Calculated properties

InGaZnO4 in the amorphous state, O atom (neighbours Ga at 1.82 Å (which has 4 O), Zn at 1.98 Å (4 O), In at 2.10 Å (5 O)), defect-free, quenched sample 6, 1 eV broadening, energy scale calibrated to ZnO's measured peak | r2SCAN with half a core hole (remark: such values missed their lab check; a learned potential made the glass) | leading-edge position of the O K-edge XAS at σ_abs = 0.25 Mb: 532.01 eV | absorption-weighted mean photon energy ⟨E⟩ at the O K edge from 528 to 548 eV: 538.80 eV | O K-edge XANES peak energy (peak 1 of 3): 535.2 eV | position of the 2nd of 3 oxygen K-edge absorption peaks: 537.3 eV | oxygen K-edge NEXAFS peak position (3rd peak out of 3): 539.5 eV